First-principles data

## fluorinated monoclinic HfO2(-111), with 18.3 F per nm², surface Hf atom (bonded to 4 F and 4 O; 2.3 Å below the adsorbate-free surface's top heavy atom) beside intact adsorbed N2H4, coverage 0.76 per nm²
HSE06 ΔSCF on r²SCAN+rVV10 geometries results
remark: its lab check passed, but had no case like this; the surface is metastable, as it has a lower form; a bond of the surface opens; less sure for a transition metal in a compound
Hf 4f7/2 binding energy shift relative to the substrate peak: 0.96 eV